Relaxed structures from a DFT study of W(NtBu)2(NMe2)2 adsorbed on a free monolayer of WSe2

They can include metastable forms and reference structures, such as a clean host or a free molecule. Learned potentials proposed many of the starting structures, and made any amorphous part.

A slab (C12H30N4Se32W17), relaxed in r2SCAN+rVV10 with the first atom held:
95
Lattice="13.1999 0 0 -6.5999 11.4314 0 0 0 27" pbc="T T F"
Se 1.65 0.953 5
Se 4.955 0.952 4.998
Se 8.254 0.951 5.006
Se 11.552 0.952 5.006
Se 0.001 3.809 5.006
Se 3.302 3.81 4.997
Se 6.606 3.808 5.002
Se 9.904 3.808 5.008
Se -1.647 6.665 5.006
Se 1.651 6.666 5.001
Se 4.953 6.668 4.997
Se 8.255 6.665 5.002
Se -3.298 9.522 4.999
Se 0.003 9.523 5.002
Se 3.302 9.527 5.002
Se 6.601 9.526 4.998
W 0.003 1.903 6.67
W 3.303 1.902 6.661
W 6.603 1.904 6.668
W 9.903 1.903 6.672
W -1.646 4.761 6.672
W 1.653 4.761 6.667
W 4.954 4.761 6.661
W 8.253 4.762 6.67
W -3.297 7.619 6.668
W 0.003 7.617 6.669
W 3.302 7.62 6.662
W 6.604 7.62 6.662
W -4.947 10.478 6.662
W -1.65 10.479 6.661
W 1.653 10.477 6.668
W 4.952 10.477 6.668
Se 8.251 0.949 8.336
Se 11.554 0.949 8.337
Se 1.655 0.95 8.331
Se 4.951 0.951 8.33
Se 0.006 3.808 8.336
Se 3.307 3.805 8.321
Se 6.6 3.81 8.333
Se 9.902 3.809 8.337
Se -1.647 6.668 8.336
Se 1.658 6.666 8.334
Se 4.952 6.669 8.322
Se 8.25 6.668 8.334
Se -3.299 9.526 8.33
Se -0.004 9.527 8.323
Se 3.302 9.52 8.334
Se 6.607 9.524 8.324
H 0.223 7.884 10.776
H 1.403 10.033 10.843
H 1.958 4.714 10.934
H 4.47 5.3 10.867
H 4.912 10.174 10.874
H 5.884 7.785 10.953
H 4.853 3.651 11.404
H 6.478 10.818 11.406
H 2.377 3.073 11.463
H 7.44 8.464 11.472
C 4.61 4.662 11.742
C 5.52 10.418 11.748
C 2.161 4.089 11.806
C 6.472 8.091 11.82
C 0.348 7.796 11.865
C 1.472 9.921 11.935
H 0.43 6.739 12.114
H 5.453 5.053 12.314
H -0.563 8.198 12.33
N 1.525 8.519 12.306
H 2.364 10.443 12.276
H 5.002 11.192 12.318
H 1.264 4.065 12.428
H 6.639 7.212 12.444
H 0.59 10.411 12.37
C 3.343 4.661 12.601
C 5.726 9.167 12.613
N 3.005 5.999 12.993
N 4.435 8.686 13.015
W 2.987 7.729 13.355
H 3.825 2.791 13.595
H -5.684 9.91 13.594
C 3.575 3.82 13.862
C 6.527 9.534 13.868
H 4.394 4.24 14.448
H 6.008 10.307 14.437
H 2.677 3.808 14.483
H 6.649 8.658 14.507
N 2.649 7.888 15.281
H 1.628 6.062 15.432
H 3.658 9.712 15.511
C 1.917 6.904 16.057
C 3.082 9.003 16.102
H 1.008 7.342 16.492
H 2.222 9.529 16.537
H 2.532 6.529 16.887
H 3.709 8.652 16.934

A slab (C12H30N4Se32W17), relaxed in r2SCAN+rVV10 with the first atom held:
95
Lattice="13.1999 0 0 -6.5999 11.4314 0 0 0 27" pbc="T T F"
Se 1.65 0.953 5
Se 4.951 0.956 4.997
Se 8.251 0.957 5
Se 11.551 0.958 5
Se 0.004 3.813 5
Se 3.298 3.813 4.997
Se 6.601 3.814 4.995
Se 9.904 3.814 4.997
Se -1.647 6.673 4.999
Se 1.652 6.672 5.002
Se 4.95 6.674 4.996
Se 8.252 6.673 4.996
Se -3.299 9.528 4.999
Se 0.002 9.529 4.998
Se 3.3 9.53 5
Se 6.6 9.531 4.998
W 0.002 1.908 6.666
W 3.301 1.907 6.662
W 6.6 1.909 6.663
W 9.901 1.91 6.664
W -1.646 4.768 6.662
W 1.652 4.766 6.666
W 4.949 4.767 6.658
W 8.253 4.767 6.659
W -3.298 7.623 6.664
W 0.001 7.625 6.665
W 3.303 7.625 6.666
W 6.601 7.625 6.66
W -4.949 10.481 6.665
W -1.648 10.482 6.661
W 1.65 10.484 6.664
W 4.95 10.484 6.663
Se 1.653 0.954 8.33
Se 4.95 0.955 8.327
Se 8.249 0.958 8.33
Se 11.55 0.957 8.33
Se 0.002 3.814 8.33
Se 3.304 3.81 8.327
Se 6.598 3.82 8.318
Se 9.905 3.817 8.325
Se -1.648 6.671 8.33
Se 1.652 6.673 8.331
Se 4.957 6.669 8.326
Se 8.248 6.67 8.326
Se -3.295 9.529 8.326
Se 0 9.531 8.329
Se 3.3 9.533 8.329
Se 6.597 9.529 8.327
H 8.129 3.948 10.845
H 3.419 5.756 10.802
H 4.157 8.004 10.869
H 8.008 8.638 10.862
H 5.848 2.737 10.951
H 9.362 6.487 11.162
H 8.891 2.421 11.336
H 6.659 1.258 11.495
H -3.865 9.599 11.543
C 8.438 3.347 11.703
C 6.209 2.197 11.828
H -2.504 7.478 11.786
C -4.761 9.024 11.788
C 3.653 5.632 11.87
C 4.409 7.908 11.936
H 3.939 4.594 12.041
C -3.409 6.93 12.063
H 5.259 8.556 12.148
H 9.188 3.912 12.257
N 4.722 6.529 12.259
H -5.49 9.691 12.252
H 2.729 5.839 12.429
H 5.351 1.968 12.464
H 3.541 8.267 12.507
C 7.228 3.051 12.592
H -3.133 6.122 12.743
C -4.422 7.863 12.731
N 6.59 4.279 12.975
N 7.563 7.16 13.031
W 6.278 5.983 13.331
H 8.168 1.371 13.596
H -2.907 8.95 13.845
C 7.68 2.313 13.857
C -3.838 8.411 14.038
H 8.383 2.929 14.421
H 6.823 2.094 14.497
H -4.543 9.097 14.512
H -3.632 7.593 14.731
N 5.884 6.07 15.25
H 5.274 4.072 15.423
H 6.477 8.072 15.459
C 5.385 4.96 16.041
C 6.074 7.259 16.06
H 4.41 5.201 16.484
H 5.125 7.59 16.502
H 6.074 4.73 16.866
H 6.771 7.059 16.887

A slab (C12H30N4Se32W17), relaxed in r2SCAN+rVV10 with the first atom held:
95
Lattice="13.1999 0 0 -6.5999 11.4314 0 0 0 27" pbc="T T F"
Se 1.65 0.953 5
Se 4.948 0.951 5
Se 8.249 0.951 4.999
Se 11.549 0.953 4.998
Se -0.002 3.81 5
Se 3.3 3.809 5
Se 6.599 3.812 5
Se 9.899 3.81 5.001
Se -1.652 6.667 5.001
Se 1.649 6.668 4.999
Se 4.948 6.667 4.999
Se 8.251 6.666 5
Se -3.301 9.525 5.002
Se -0.003 9.527 5
Se 3.295 9.524 4.998
Se 6.598 9.526 4.997
W 0 1.904 6.664
W 3.3 1.905 6.665
W 6.597 1.905 6.662
W 9.901 1.905 6.664
W -1.651 4.762 6.667
W 1.649 4.76 6.662
W 4.949 4.763 6.665
W 8.25 4.762 6.666
W -3.301 7.62 6.667
W -0.003 7.621 6.663
W 3.299 7.622 6.665
W 6.6 7.619 6.66
W -4.952 10.479 6.663
W -1.652 10.479 6.666
W 1.648 10.476 6.665
W 4.944 10.478 6.66
Se 11.551 0.949 8.327
Se 1.648 0.952 8.33
Se 4.95 0.952 8.331
Se 8.247 0.955 8.32
Se 0 3.809 8.331
Se 3.299 3.81 8.331
Se 6.599 3.809 8.331
Se 9.9 3.808 8.332
Se -1.65 6.668 8.332
Se 1.645 6.666 8.32
Se 4.953 6.67 8.328
Se 8.248 6.668 8.331
Se -3.304 9.526 8.332
Se -0.003 9.525 8.332
Se 3.299 9.526 8.336
Se 6.593 9.525 8.318
H 3.39 6.493 10.824
H 9.999 1.198 10.852
H 1.46 8.211 11.024
H 6.839 8.282 10.965
H 6.892 10.679 10.989
H 1.528 10.836 10.961
H 8.86 2.425 11.437
H 2.288 5.211 11.362
H 7.022 0.691 11.482
H 0.401 6.877 11.526
C 9.572 1.655 11.746
C 2.984 5.983 11.7
C 1.136 11.371 11.828
C 1.102 7.637 11.882
C 6.507 8.281 12.014
C 6.532 10.689 12.028
H 12.519 0.147 12.171
H 3.811 5.502 12.227
H 5.887 7.401 12.178
H 10.38 2.131 12.306
N 5.764 9.491 12.315
H 0.572 8.319 12.549
H 0.611 10.652 12.46
C 8.883 0.59 12.607
C 2.281 6.993 12.615
H 7.407 8.197 12.639
H -5.785 10.765 12.678
N 3.238 7.993 12.996
N 3.256 11.031 12.971
W 4.082 9.509 13.335
H 7.589 1.991 13.649
H 1.049 5.513 13.619
C 8.341 1.235 13.889
C 1.78 6.284 13.878
H 9.15 1.714 14.443
H 2.611 5.81 14.404
H 7.887 0.477 14.529
H 1.308 7.001 14.552
N 4.431 9.529 15.264
H 11.054 0.189 15.426
H 4.424 7.443 15.485
C 4.559 8.34 16.086
C 4.573 10.739 16.053
H 5.561 10.783 16.53
H 5.548 8.295 16.562
H 3.807 8.339 16.888
H 3.818 10.774 16.851

The free adsorbate (C12H30N4W), relaxed in r2SCAN+rVV10:
47
C12H30N4W
W -0.57 0.305 0.302
C 0.031 -3.619 0.634
C -0.215 -2.725 -0.587
C -1.393 -3.272 -1.403
C 1.042 -2.678 -1.458
N -0.557 -1.409 -0.128
H -0.863 -3.665 1.258
H 0.85 -3.219 1.234
H 0.289 -4.634 0.322
H -1.584 -2.632 -2.266
H -1.179 -4.282 -1.759
H -2.296 -3.304 -0.79
H 1.886 -2.298 -0.882
H 0.884 -2.017 -2.312
H 1.291 -3.675 -1.829
C 3.047 0.504 -0.852
C 2.179 1.7 -0.456
C 2.829 2.451 0.713
C 2.016 2.644 -1.654
N 0.877 1.26 -0.042
H 3.144 -0.185 -0.011
H 2.591 -0.034 -1.684
H 4.045 0.833 -1.152
H 2.215 3.306 1.002
H 2.93 1.791 1.576
H 3.82 2.814 0.432
H 1.528 2.123 -2.479
H 2.989 3.006 -1.994
H 1.403 3.504 -1.379
C -2.098 2.527 -1.068
N -2.047 1.125 -0.699
C -3.221 0.408 -1.16
H -2.964 3.025 -0.611
H -1.195 3.041 -0.746
H -2.193 2.639 -2.158
H -4.135 0.812 -0.705
H -3.147 -0.648 -0.907
H -3.328 0.498 -2.25
C -1.576 -0.601 3.005
N -0.856 0.402 2.243
C -0.386 1.481 3.09
H -1.892 -1.418 2.359
H -2.467 -0.171 3.482
H -0.942 -1.013 3.802
H 0.187 2.201 2.51
H 0.256 1.092 3.894
H -1.226 2.005 3.566
